* the gas-phase ion-pair formation e⁻ + SeF4 → SeF3⁺ + F⁻ + e⁻: r2SCAN-D4//ωB97X-D3(BJ) (remark: not checked against measurements) thermochemical threshold Eth(0 K) 9.47 eV
* gas-phase dissociation Mo(CF3)Cl5⁺ (rearranged) → MoCl5⁺ + CF3: ωB97M-V//ωB97X-D3(BJ) (remark: not checked against measurements) dissociation energy (T = 0 K) 2.82 eV
* anatase TiO2 with 1 Zn for Ti and 1 O vacancy in 16 formula units, lowest arrangement found, stress-free, space group Pm, the ideal anatase cell's axes a ≤ b: PBEsol (remark: the same calculation in r2SCAN+rVV10 missed its lab check; the cell is polar, so this may be a frozen ferroelectric's response) soft-mode frequency (E ∥ a) 136 cm⁻¹, soft-mode frequency along the b axis 122 cm⁻¹, wavenumber of the soft transverse optical phonon polarised along c 313 cm⁻¹, a-axis soft-mode contribution normalized to the a-axis ionic dielectric constant 0.12, relative contribution of the soft mode to the lattice dielectric constant along b 0.21, Δε_soft/ε_ion along c 0.60
* amorphous HfO2 with 6.7×10¹⁴ OH/cm², reaction [C5HF6O2]* + Hf(NMe2)4 → NMe2* + [C5HF6O2]Hf(NMe2)3* (Hf(NMe2)4 = tetrakis(dimethylamido)hafnium) at a full inhibitor layer of hexafluoroacetylacetone (enol) (bound by Hhfac + OH* → C5HO2F6* + H2O; 2.5 per nm²), 1.19 nm² cell, gas at 10 Pa: transition-state theory on optB88-vdW//r2SCAN+rVV10 (remark: not checked against measurements; from a constrained structure, not a true saddle; one patch of a glass that a learned potential made; the final products' energy is unknown; with estimated vibrations) log10 of the net turnover frequency in s⁻¹ at 150 °C, neglecting competing reactions -39.1, log10 of the net turnover frequency in s⁻¹ at 250 °C, neglecting competing reactions -32.9, log10 of the net turnover frequency in s⁻¹ at 350 °C, neglecting competing reactions -28.6
* aqueous conversion of [In(C2H3N3)(H2O)5]³⁺ (octahedral, singlet, ligand bound by 1 ring N, protonated at ring N) to [In(C2H3N3)(H2O)6]³⁺ (pentagonal bipyramidal, singlet, ligand bound by 1 ring N, protonated at ring N), balanced by liquid water; ligand, in any protonation state: 1,2,4-triazole: r2SCAN-D4/SMD//B3LYP-D4 with no outer waters (remark: not checked against measurements) standard free energy change ΔG° at 25 °C 7.3 kJ/mol
* Si(111), with one H on each top Si atom, etch step (*Si)Ge(OH)3 + HF(g) + H2O(g) → *SiH + GeF(OH)3(g) + H2O(g) (HF breaking the last Ge-Si back bond, with H2O as the proton's relay), 1.15 nm² cell: r2SCAN+rVV10 interatomic Ge-F distance in the activated complex (bond made by the reaction) 1.89 Å, interatomic O-H distance in the activated complex (bond made by the reaction) 0.99 Å, interatomic Si-H distance in the activated complex (bond made by the reaction) 1.84 Å, r(F-H) at the TS, bond broken 1.66 Å, r(O-H) at the TS, bond broken 1.29 Å, r(Ge-Si) at the TS, bond broken 2.80 Å
* zincblende CSi, Ca substituting for Si, charge +1, 3 unpaired electrons, no free-carrier scattering, 1e20 defects/cm³: PBEsol (partly with r2SCAN force constants) + T-matrix and Boltzmann transport (remark: the same calculation in r2SCAN missed its lab check on dopants that give free carriers; the defect's scattering is probably a little low; leaves out scattering by the defect's spin or reorientation; may not be converged in the phonon mesh; from a small supercell, whose images affect the defect strongly) phonon thermal conductivity kph at 300 K for a Casimir length of 20 nm 28.1 W/m-K, phonon thermal conductivity kph at 300 K for a Casimir length of 100 nm 59.1 W/m-K, phonon thermal conductivity kph at 300 K for a Casimir length of 1000 nm 93.5 W/m-K
* Zr(NEtMe)4 adsorbed on bare β-Ga2O3(010), coverage 0.49 per nm², intact: ωB97M-V//r2SCAN+rVV10 (remark: not checked against measurements; partly dissociated, with a bond stretched by over 18%; the surface is metastable, as it has a lower form; a bond of the surface opens) binding energy to the surface (negative if bound) -6.12 eV
* the third intermediate in the aqueous cleavage of the Si-N bond of Si(NH2)2F-NHSiH3 (a cluster model of silicon nitride) by water (helped by NH4⁺), 3 further explicit waters, etchant at 1 mol/L, associative path; at this point: adduct: B3LYP-D4/C-PCM d(Si–N) for the bond to the leaving group 1.732 Å, new Si–O bond length 1.693 Å, angle subtended at the central atom by the added group and the leaving group 119 degrees
* aqueous-phase Si–H bond breaking induced by OH⁻ in the SiH(GeH3)F–H cluster representing SiGe, 3 further explicit waters, etchant at 1 mol/L, associative path: ωB97M-V/SMD//B3LYP-D4 (remark: this method missed its lab check) reactant complex (RC) electronic energy relative to infinitely separated reactants -19.5 kJ/mol, electronic energy of the first intermediate (adduct) relative to the separated reactants -94.0 kJ/mol, relative electronic energy of the second intermediate (bond cleaved, new group at the center, separated reactants set to zero) -32.9 kJ/mol, electronic energy change from the separated reactants to transition state 3 (hydrogen transfer) -28.6 kJ/mol, electronic energy change from the isolated reactants to the product complex -138.3 kJ/mol
* alpha-quartz O2Si [P3221, no. 154], B–H defect pair (B_Si–H_i), charge 0, C1 symmetry, local vibrational mode: the 3rd highest of 7: HSE06 at r2SCAN's lattice (remark: its lab check passed, but had no case like this) ω_harm 1351 cm⁻¹
* cluster of 3 W atoms on adsorbate-free Ge(100) in the p(2×2) buckled-dimer reconstruction, lowest form found, including any reaction with the surface: rev-vdW-DF2 (remark: the same calculation in r2SCAN+rVV10 missed its lab check; may include a change of the surface itself; an atom lies within the surface; it reacts with the surface, and a lower structure may well be missing) Eb = [n E_adatom/slab − E_cluster/slab − (n − 1) E_slab]/n 1.00 eV, E_f/atom, referenced to the bulk metal 1.63 eV, Eb/n relative to isolated gas-phase atoms (positive = bound) 7.10 eV
* electron-impact ion-pair formation from gas-phase SeO2 giving SeO⁺ and O⁻: CCSD(T)//ωB97X-D3(BJ) (remark: not checked against measurements) thermochemical threshold Eth(0 K) 12.69 eV
* alpha-GaN, F–H defect pair (F_i–H_i), charge +1, spin 1/2, about C1 symmetry, nucleus: N with 4 Ga at 1.93 to 1.96 Å, 2.56 Å from the atom with the most spin: PBEsol on HSE06 geometries (remark: a lower, rearranged state exists) isotropic ¹⁴N hfcc 10.7 MHz, dipolar hyperfine coupling T of ¹⁴N (A∥ = A_iso + 2T) 4.91 MHz, ¹⁴N nuclear quadrupole coupling constant 0.47 MHz, Voronoi spin population of the atom 0.093 electrons
* zincblende InP, Re substituting for In: HSE06 (remark: spin-orbit coupling matters here, and is left out; less sure for a partly filled d or f shell; a charge may not be stable) (2+/1+) CTL above the VBM 0.15 eV, (2+/1+) CTL below the CBM 1.27 eV
* wurtzite AlN co-doped with Ti on 2.08% of cation sites and C on 2.08% of anion sites, stress-free, one quasi-random Al47TiCN47 cell, single domain: r2SCAN (remark: not checked against measurements) piezoelectric coefficient e33 1.49 C/m², piezoelectric coefficient e31 -0.57 C/m², piezoelectric coefficient e15 -0.28 C/m², e31,f piezoelectric coefficient of a substrate-clamped film -0.99 C/m²
* Al3Zr [I4/mmm, no. 139], disorder due to antisite defects, D023 structure, long-range order parameter 0.90, where 1 is ordered and 0 random, atoms at rest, averaged over directions: LDA + Kubo-Greenwood on PBEsol geometries (remark: not checked against measurements) residual resistivity ρ0 121 micro-ohm cm
* the reaction CHC* → CH* + C* on Si-terminated TiSi(210) (axes b < c < a): RPBE//rev-vdW-DF2 (remark: not checked against measurements; the surface itself rearranges) reaction energy at infinite separation of the adsorbed species 0.68 eV
* Pd2SiY [Pnma, no. 62], r2SCAN structure, axes c < b < a: r2SCAN vF (Fermi-surface average) 3.59 ×10⁵ m/s
* gaseous CH3F, name: fluoromethane: r2SCAN-D4//ωB97X-D3(BJ) (remark: this method's mean absolute error is over its lab check's limit) vertical ionization potential 12.81 eV
* the reaction AlCpCl* → AlCl* + (Cp)* on Al/Co-terminated CoAl(110): harmonic transition-state theory on rev-vdW-DF2 (remark: this method missed its lab check on barriers) log₁₀ of the forward rate constant kf (s⁻¹) at 200 °C 8.7, log₁₀ of the forward rate constant kf (s⁻¹) at 300 °C 9.6, log₁₀ of the forward rate constant kf (s⁻¹) at 400 °C 10.2, log10 of the reverse rate coefficient in s⁻¹ per surface site at 300 °C, for unit coverages of the reacting species 10.6
* gaseous Ga(NH2)3⁺, doublet, cation of: triamidogallium: ωB97X-D3(BJ) zero-point energy EZP 2.037 eV
* ZnO:B (P63mc, [B] = 1.2×10²¹ cm⁻³, 2.78% of Zn sites), periodic array of neutral dopants, at the undoped r2SCAN lattice, no spin-orbit coupling: LAK on r2SCAN geometries (remark: not checked against measurements) calculated energy gap of the pure host crystal 1.465 eV
* clean (110) facet of W, reaction APTES → Si(OEt)2(C3H8N)* + OEt* (APTES = (3-aminopropyl)triethoxysilane), 1.13 nm² cell: r2SCAN+rVV10 (remark: not checked against measurements) annealed-surface reaction energy, separated reactants to adsorbed products -4.10 eV